tungstenite (tungsten disulphide) (P63/mmc, No. 194), nearest-neighbor Va(W)–Re(W) pair | DFT (r2SCAN) (remark: the donor level of Re_W is probably too deep) | binding energy (positive if they attract) (Re_W(+1) + v_W(-1) → Re_W–v_W(0)) 0.51 eV | binding energy (positive if they attract) (Re_W(+1) + v_W(-2) → Re_W–v_W(-1)) 1.14 eV | binding energy (positive if they attract) (Re_W(0) + v_W(-2) → Re_W–v_W(-2)) 1.29 eV
monoclinic ZrO2 (P21/c), Y on Zr's site next to interstitial F | PBE0 (remark: Y_Zr–F_i(0) can rearrange into a lower defect; the host may rearrange around Y_Zr–F_i(0); Y_Zr–F_i can rearrange into a lower defect; F_i(+1) can rearrange into a lower defect; F_i can rearrange into a lower defect) | binding energy (positive if they attract) (Y_Zr(-1) + F_i(+1) → Y_Zr–F_i(0)) 2.07 eV
4H-silicon carbide, nearest-neighbor O(C)–Mg(Si) pair | DFT (r2SCAN) | binding energy (positive if they attract) (Mg_Si(-1) + O_C(+2) → Mg_Si–O_C(+1)) 2.68 eV | binding energy (positive if they attract) (Mg_Si(-2) + O_C(+2) → Mg_Si–O_C(0)) 3.51 eV | binding energy (positive if they attract) (Mg_Si(-2) + O_C(+1) → Mg_Si–O_C(-1)) 2.64 eV
rutile stannic oxide, nearest-neighbor Sb(Sn)–N(O) pair | hybrid DFT (HSE06) (remark: N_O–Sb_Sn(+6) may not be converged; the host may rearrange around N_O–Sb_Sn(+6); N_O(+5) can rearrange into a lower defect; N_O(+5) may not be converged; the host may rearrange around N_O(+5)) | binding energy (positive if they attract) (Fermi level at the valence band's top) -0.68 eV
quartz-type germania, nearest-neighbor Hf(Ge)–Al(Ge) pair | DFT (r2SCAN) (remark: the host may rearrange around Al_Ge–Hf_Ge(+1)) | binding energy (positive if they attract) (Al_Ge(+1) + Hf_Ge(0) → Al_Ge–Hf_Ge(+1)) 0.04 eV
o-hafnia (Pca21, No. 29), nearest-neighbor H(i)–Va(O) pair | hybrid DFT (HSE06) (remark: the atom fills the vacancy) | binding energy (positive if they attract) (v_O(0) + H_i(+1) → v_O–H_i(+1)) 2.70 eV
beta-gallium(III) oxide (C2/m, No. 12), nearest-neighbor O(i)–Ti(Ga) pair | DFT (r2SCAN) | binding energy (positive if they attract) (Ti_Ga(+1) + O_i(+1) → Ti_Ga–O_i(+2)) -0.43 eV | binding energy (positive if they attract) (Ti_Ga(+1) + O_i(0) → Ti_Ga–O_i(+1)) 0.37 eV | binding energy (positive if they attract) (Ti_Ga(+1) + O_i(-2) → Ti_Ga–O_i(-1)) 1.96 eV
2H-MoS2 (P63/mmc), N on S's site next to a vacancy of Mo | hybrid DFT (HSE06) (remark: the host may rearrange around N_S–v_Mo(-2); N_S–v_Mo can rearrange into a lower defect) | binding energy (positive if they attract) (N_S(-1) + v_Mo(-1) → N_S–v_Mo(-2)) 0.08 eV
monoclinic ordered Hf0.5Zr0.5O2 (Pc, No. 7), nearest-neighbor La(Hf)–La(Hf) pair, ordered alloy structure | DFT (r2SCAN) (remark: the host may rearrange around La_Hf–La_Hf(0); La_Hf–La_Hf can rearrange into a lower defect) | binding energy (positive if they attract) (La_Hf(0) + La_Hf(0) → La_Hf–La_Hf(0)) 0.06 eV
GaN (gallium(III) nitride), nearest-neighbor Zn(Ga)–Cd(Ga) pair | hybrid DFT (HSE06) | binding energy (positive if they attract) (Cd_Ga(0) + Zn_Ga(0) → Cd_Ga–Zn_Ga(0)) 0.30 eV | binding energy (positive if they attract) (Cd_Ga(0) + Zn_Ga(-1) → Cd_Ga–Zn_Ga(-1)) 0.27 eV | binding energy (positive if they attract) (Cd_Ga(-1) + Zn_Ga(-1) → Cd_Ga–Zn_Ga(-2)) -0.50 eV
corundum (aluminum oxide), nearest-neighbor Mg(Al)–Hf(Al) pair | hybrid DFT (HSE06) (remark: some electrons of Hf_Al(-2) may be the host's own) | binding energy (positive if they attract) (Fermi level at the conduction band's bottom) -0.28 eV
InGaZnO4 (P2/m), F on O's site next to W on In's site, an ordered alloy | hybrid DFT (HSE06) | binding energy (positive if they attract) (Fermi level at the conduction band's bottom) -0.37 eV | binding energy (positive if they attract) (between neutral defects) -0.37 eV
beta-Si3N4 (P63/m), Hf on Si's site next to a vacancy of Si | PBE0 (remark: the host may rearrange around Hf_Si–v_Si(-1); Hf_Si–v_Si can rearrange into a lower defect; v_Si can rearrange into a lower defect) | binding energy (positive if they attract) (Hf_Si(0) + v_Si(-1) → Hf_Si–v_Si(-1)) 1.54 eV
wurtzite AlN (P63mc), Li on Al's site next to Ti on Al's site | PBE0 | binding energy (positive if they attract) (Li_Al(0) + Ti_Al(+1) → Li_Al–Ti_Al(+1)) 0.39 eV | binding energy (positive if they attract) (Li_Al(-1) + Ti_Al(+1) → Li_Al–Ti_Al(0)) 0.88 eV | binding energy (positive if they attract) (Li_Al(-2) + Ti_Al(+1) → Li_Al–Ti_Al(-1)) 1.36 eV | binding energy (positive if they attract) (Li_Al(-2) + Ti_Al(0) → Li_Al–Ti_Al(-2)) 0.34 eV
diamond cubic Si (Fd-3m), Ga on Si's site next to Sn on Si's site | DFT (r2SCAN) | binding energy (positive if they attract) (Ga_Si(-1) + Sn_Si(0) → Ga_Si–Sn_Si(-1)) -0.03 eV
α-quartz silicon dioxide (P3221, No. 154), nearest-neighbor Zr(Si)–Ga(Si) pair | hybrid DFT (HSE06) | binding energy (positive if they attract) (Ga_Si(0) + Zr_Si(0) → Ga_Si–Zr_Si(0)) 0.14 eV | binding energy (positive if they attract) (Ga_Si(-1) + Zr_Si(0) → Ga_Si–Zr_Si(-1)) -0.13 eV
cubic C (carbon) (Fd-3m, No. 227), nearest-neighbor Va(C)–Sn(C) pair | hybrid DFT (HSE06) | binding energy (positive if they attract) (Fermi level at the valence band's top) 9.22 eV | binding energy (positive if they attract) (Fermi level at mid-gap) 9.53 eV | binding energy (positive if they attract) (Fermi level at the conduction band's bottom) 11.22 eV | binding energy (positive if they attract) (between neutral defects) 9.56 eV
cubic yttria, nearest-neighbor H(i)–Si(Y) pair | hybrid DFT (HSE06) (remark: Si_Y–H_i(-2) has rearranged away from the named sites; some electrons of Si_Y(-2) may be the host's own) | binding energy (positive if they attract) (Fermi level at the conduction band's bottom) -0.38 eV
zircon-type hafnium orthosilicate, nearest-neighbor Va(Si)–Ti(Hf) pair | hybrid DFT (HSE06) (remark: the host may rearrange around Ti_Hf–v_Si(-5); Ti_Hf–v_Si(-5) may not be converged; Ti_Hf–v_Si can rearrange into a lower defect; v_Si(-4) may not be converged; v_Si can rearrange into a lower defect) | binding energy (positive if they attract) (Ti_Hf(-1) + v_Si(-4) → Ti_Hf–v_Si(-5)) -0.89 eV
CdTe (cadmium telluride), nearest-neighbor H(i)–As(Te) pair | hybrid DFT (HSE06) | binding energy (positive if they attract) (Fermi level at mid-gap) 1.15 eV | binding energy (positive if they attract) (Fermi level at the conduction band's bottom) 0.80 eV | binding energy (positive if they attract) (between neutral defects) 2.50 eV
zinc-blende GaAs (F-43m), C on As's site next to Si on As's site | DFT (r2SCAN) | binding energy (positive if they attract) (C_As(-1) + Si_As(-1) → C_As–Si_As(-2)) -0.27 eV
zinc-blende Si0.5Ge0.5 (F-43m, No. 216), nearest-neighbor H(i)–Va(Ge) pair, ordered alloy structure | DFT (r2SCAN) (remark: v_Ge–H_i(0) can rearrange into a lower defect; v_Ge(-1) can rearrange into a lower defect) | binding energy (positive if they attract) (v_Ge(-1) + H_i(+1) → v_Ge–H_i(0)) 2.26 eV